Computed values

| formula | space group | method | remark | magnetization M [μB per atom] |
|---|---|---|---|---|
| monoclinic LaV3O9 | P2_1/m, No. 11 | DFT (r2SCAN) | - | 0.00 |
| Li6Pd2Si | R-3m | DFT (r2SCAN) | - | 0.00 |
| GdTe2 | P4/nmm | DFT (r2SCAN) | the magnetic order is undecided | 0.00 |
| MgAl2Se4 | I-4 | r²SCAN+rVV10 | - | 0.00 |
| Cu13Ga2 | C2/m | DFT (r2SCAN) | - | 0.00 |
| monoclinic BaCaVO(PO4)2 | P2_1/c, No. 14 | r²SCAN+U | the magnetic order is undecided | 0.07 |
| ScNi3Ga2 | P63/mmc | DFT (r2SCAN) | - | 0.00 |
| tetragonal ordered ZnSe0.8S0.2 | I-4, No. 82 | hybrid DFT (HSE06) | - | 0.00 |